r²SCAN+U run on Lu₂NiTiO₆ [R3̄, #148] finished: CBM effective mass = 5.20 m₀
r²SCAN run on TlAl3S5 [C2/m] finished: CBM effective mass = 1.00 m₀
r²SCAN+U+rVV10 run on Cr(NH₃)F₃ [Aem2, #39] finished: CBM effective mass = 1.30 m₀
r²SCAN+rVV10 run on AsOCl [P2₁/c, #14] finished: CBM effective mass = 0.44 m₀
r²SCAN+rVV10 run on Ni(ClO₄)₂ [R3̄, #148] finished: CBM effective mass = 30.00 m₀
r²SCAN+rVV10 run on Fr₅CuO₂Te [P4/mmm, #123] finished: CBM effective mass = 0.44 m₀
r²SCAN run on Bi₂CdO₆ [P321, #150] finished: CBM effective mass = 0.17 m₀
r²SCAN run on Tl₄MnPu₃O₁₂ [Im3̄m, #229] finished: CBM effective mass = 3.40 m₀
r²SCAN run on Na4Tb3ScS8 [R-3m] finished: CBM effective mass = 0.76 m₀
r²SCAN run on Ba₄Cr₂TaS₉ [P321, #150] finished: CBM effective mass = 2.60 m₀
r²SCAN run on Sr₂CaTi₃O₉ [P4/mmm, #123] finished: CBM effective mass = 0.69 m₀
r²SCAN run on LiSbO₃ [Pnna, #52] finished: CBM effective mass = 0.44 m₀
r²SCAN run on AgCd₂GaS₄ [Pmn2₁, #31] finished: CBM effective mass = 0.18 m₀
r²SCAN run on Ga2CrNpO8 [Cmmm] finished: CBM effective mass = 20.00 m₀
r²SCAN+U run on CsUBr₅ [C2/c, #15] finished: CBM effective mass = 34.00 m₀
r²SCAN+rVV10 run on KAgScBr₆ [C2, #5] finished: CBM effective mass = 6.10 m₀
r²SCAN+rVV10 run on C₃H₆ClN₃ [P2₁/c, #14] finished: CBM effective mass = 6.60 m₀
r²SCAN+U+rVV10 run on Rb2HgMnCl6 [Fm-3m] finished: CBM effective mass = 0.32 m₀
r²SCAN+rVV10 run on CsHfPS₅ [P1̄, #2] finished: CBM effective mass = 1.60 m₀
r²SCAN run on CsTc(SO₄)₂ [P3̄, #147] finished: CBM effective mass = 11.00 m₀
r²SCAN+rVV10 run on CsBS₂ [R3̄c, #167] finished: CBM effective mass = 2.50 m₀
r²SCAN+rVV10 run on SbAsSe₃ [Pnma, #62] finished: CBM effective mass = 0.18 m₀
r²SCAN+rVV10 run on RbAuCl4 [C2/c] finished: CBM effective mass = 5.80 m₀
r²SCAN run on In₄Sn₃O₁₂ [P1̄, #2] finished: CBM effective mass = 0.20 m₀